Computed values

1. AgInTe2 (I-42m, tetragonal): DFT (PBEsol) (remark: doubtful) mh* (harmonic average over directions) 1.123 m0